With r2SCAN+rVV10//rev-vdW-DF2, we obtain for the reaction CH2CHC* → CHCHC* + H* on Si-terminated TaSi2(10-12) (remark: not checked against measurements; the surface itself rearranges) a ΔE$_{rxn}$ (species adsorbed separately) of -0.39 eV.
Calculations on gaseous SOF (name: fluorooxosulfur) with ωB97M-V//ωB97X-D3(BJ) yield a S 3p contribution to the orbital occupied by the extra electron at the optimized anion geometry of 55 %, an O 2p contribution to the orbital occupied by the extra electron at the optimized anion geometry of 38 % and an rms radius of the anion orbital holding the extra electron after geometry relaxation of 1.5 angstrom.
Calculations on N on O's site in amorphous InGaZnO4 of low density (5.24 g/cm³) (at an O site originally bonded to Ga at 1.80 Å, Ga at 1.87 Å, Zn at 1.95 Å) with DD-PBE0 (remark: a learned potential made the glass; not checked against measurements, and a related check on crystals missed; one site in one model) yield an energy of reaction of ½N$_{2}$ with the oxygen vacancy of charge 0 to give a filled site of charge -1 (Fermi level at the bottom of the conduction band, negative if energetically favourable) of -0.06 eV and an energy of reaction of ½N$_{2}$ with the oxygen vacancy of charge +2 to give a filled site of charge -1 (Fermi level at the bottom of the conduction band, negative if energetically favourable) of -0.85 eV.
With HSE06-D3//r2SCAN+rVV10, we obtain for 2,2,6,6-tetramethyl-3,5-heptanedione (enol) adsorbed on amorphous Al2O3 with 7.2 OH per nm² (coverage 0.45 per nm², intact) (remark: not checked against measurements; one small patch, and a learned potential made the glass; the surface is metastable, as it has a lower form) a binding energy to the surface (negative if bound) of -1.47 eV.
With PBE0-D3(BJ)//ωB97X-D3(BJ), we obtain for the reaction HfCl$_{3}$(NiPr$_{2}$)(g) + e⁻ → HfCl$_{2}$(NiPr$_{2}$)⁺(g, rearranged) + Cl⁻(g) + e⁻ (remark: not checked against measurements) a thermodynamic threshold energy at 0 K of 7.87 eV.
With ωB97M-V/SMD//B3LYP-D4 with no outer waters, we obtain for the aqueous conversion of [MoO3F2(H2O)]²⁻ (distorted octahedral, singlet) to [MoO2F2(OH)2]²⁻ (octahedral, singlet) (balanced by liquid water) (remark: not checked against measurements) a Gibbs energy change under standard-state conditions at 25 °C of 5.8 kJ mol⁻¹.
With HSE06 hybrid DFT, we obtain for the interstitial O$_{2}$ molecule in In$_{2}$O$_{3}$ (amorphous) (at a site beside a void where it rests at charge 0 as a triplet O2 molecule, with O bonded to In at 2.50 Å, and O bonded to no metal, Fermi level at the conduction band minimum, against O2 gas) (remark: a learned potential made the glass; not checked against measurements, and a related check on crystals missed; without dispersion; one site in one model; includes a lasting rearrangement of the glass) a formation energy in charge state -2 of 0.12 eV.
With HISS, we obtain for O-site N (NO) in monoclinic gallium sesquioxide (on the O site with 3 Ga neighbours at a mean 1.87 Å, net spin 0 μB at charge +1 and 1 μB at charge 0) (remark: a lower electronic state was found; one vibration describes it poorly; the host also self-traps holes; such barriers missed their lab check, and real ones can be far lower) a classical thermal barrier for hole capture from the 1D configuration-coordinate model, starting charge state 0 of 0.11 eV.
Calculations on Bi on Si's site next to interstitial Si in diamond cubic Si (space group Fd-3m) (charge -1) with r2SCAN meta-GGA (remark: such values missed their lab check; one k-point can split like atoms by about 0.3 eV; the frozen core may make Si's shifts 10 to 20% too large) yield an average change in silicon 2p binding energy from its perfect-crystal value for 2 atoms 4.1 Å from the defect center (initial-state approximation) of -0.15 eV, an average change in silicon 2p binding energy from its perfect-crystal value for 2 atoms 4.2 Å from the defect center (initial-state approximation) of -0.31 eV, an average change in silicon 2p binding energy from its perfect-crystal value for 2 atoms 4.3 Å from the defect center (initial-state approximation) of -0.20 eV, a Si 2p E$_{B}$(defective) − E$_{B}$(pristine) in the initial-state picture for an atom 4.5 Å from the defect centre of -0.18 eV, an average change in silicon 2p binding energy from its perfect-crystal value for 2 atoms 4.9 Å from the defect center (initial-state approximation) of -0.44 eV and an average change in silicon 2p binding energy from its perfect-crystal value for 2 atoms 6.4 Å from the defect center (initial-state approximation) of -0.40 eV.
Calculations on the reaction O-H* + HfCp2Me2 → O-Hf(C5H5)2Me* + CH4 (HfCp2Me2 = bis(cyclopentadienyl)dimethylhafnium) on amorphous WO3 with 4.1 OH per nm² (a model of tungsten's native oxide) (1.46 nm² cell, gas at 10 Pa) with transition-state theory on ωB97M-V//r2SCAN+rVV10 (remark: not checked against measurements; one patch of a glass that a learned potential made) yield an E$_{a}$ for desorption of the gaseous product (Arrhenius, 250 °C) of 0.15 eV and a log10 of the desorption rate constant of the gaseous product in s⁻¹ at 250 °C of 11.3.
With ωB97M-V/C-PCM//B3LYP-D4, we obtain for HF-induced splitting of In(OH)$_{2}$(H$_{2}$O)-PH$_{2}$ (InP model cluster) at its In–P bond under aqueous conditions (3 further explicit waters, etchant at 1 mol/L, an alternative to the lowest path found, a path on which the metal first binds the new group) (remark: this method missed its lab check; the metal has fewer neighbors than in many solids, so may react far more easily than its film; the metal may hold too few waters; ωB97M-V's barriers on metals are below measured ones) a Gibbs free energy barrier at 25 °C (largest rise from the reactants or any preceding minimum) of 98.5 kJ mol⁻¹.
Calculations on the intermediate in the aqueous cleavage of the Si-O bond of Si(CH2SiH3)(OH)2-OSiH3 (a cluster model of a low-k film or a silane's monolayer) by F⁻ (3 further explicit waters, etchant at 1 mol/L, associative path; at this point: adduct) with ωB97M-V/SMD//B3LYP-D4 yield a Si–O(leaving group) Wiberg bond index of 0.54, an IAO charge on the central Si atom of 1.80 e, an intrinsic atomic orbital (IAO) charge of the departing oxygen of -1.05 e and a Wiberg bond order (WBO) of the new silicon–fluorine bond of 0.43.
Calculations on one W atom on free-standing monolayer 1H-MoS2 with one S vacancy in the upper face, at 6% biaxial tension with rev-vdW-DF2 on r2SCAN+rVV10 geometries (remark: not checked against measurements) yield a permeation barrier through the sheet from the upper side, relative to the adsorption site where the atom lands of 1.21 eV and an energy barrier for penetration through the sheet from below, measured from the landing site of 1.21 eV.
Calculations on an O atom (bonded to 1 In and 3 Zn; 2.78 Å from the defect) at an O vacancy holding two H (charge 0; as two H on metals; the missing O was bonded to 3 In and 1 Zn; nearest metals Zn at 2.1 Å, In at 2.2 Å, In at 2.3 Å, In at 2.5 Å and Zn at 3.1 Å) in non-crystalline In–Ga–Zn oxide with [In]:[Ga]:[Zn] = 4:2:3 with LAK on r2SCAN geometries (remark: such values missed their lab check; a learned potential made the glass) yield a ¹⁷O quadrupole coupling C_Q (eQV_zz/h) of 3.00 MHz.
Calculations on the aqueous half-reaction [MnO3(OH)] + H⁺ + e⁻ ⇌ [MnO2(OH)2] with ωB97M-V/SMD//B3LYP-D4 with no outer waters (remark: this method missed its lab check; the method's mean absolute error on like measurements is 0.49 V) yield a standard redox potential (vs. SHE) of 2.03 V.
Calculations on wurtzite GaN with Yb on 25% of the cation sites (stress-free, one quasi-random Ga36Yb12N48 cell, uniform polarization reversal through the layered hexagonal structure) with r2SCAN+rVV10 (remark: 4f levels left out) yield a volume per cation site at the transition state of 24.40 Å^3, a transition-state c/a ratio of 1.358 and a calculated E$_{g}$ (at the transition state) of 1.54 eV.